r2SCAN+rVV10 run on bare Al(111) surface, O atom (in O3Ru; bonded to Ru) of reacted RuO4 (split into O3Ru (on Al) and O (on Al)), at a coverage of 0.91/nm² (remark: other products may be lower) finished: O–Ru bond length = 1.69 Å, height along the surface normal, measured from the adsorbate-free slab's topmost heavy atom = 2.9 Å
r2SCAN+rVV10 run on fluorinated (001)-oriented m-HfO2 slab with 7.6 bridge-bonded F atoms per nm², O atom (bonded to Ru, and to Hf of the surface) of intact adsorbed RuO4, at a coverage of 0.95/nm² (remark: one of several forms of this termination; the surface is metastable, as it has a lower form) finished: O–Ru bond length = 1.71 Å, d(O–Hf_surf) = 2.30 Å, height along the surface normal, measured from the adsorbate-free slab's topmost heavy atom = 0.9 Å